Calculated properties

Task: estimate the the study of a defect (r2SCAN, along one configuration coordinate) result for a zinc substitutional on indium (ZnIn) in MgIn2S4 (magnesium indium sulfide) in #121.
Answer: room-temperature width of the acceptor's emission band 0.48 eV and defect's Huang-Rhys factor 31.3

Task: estimate the the study of a defect (r2SCAN+rVV10, along one configuration coordinate) result for a silver substitutional on cadmium (AgCd) in BeCdMg2S4 in #31.
Answer: room-temperature width of the acceptor's emission band 0.36 eV and defect's Huang-Rhys factor 7.7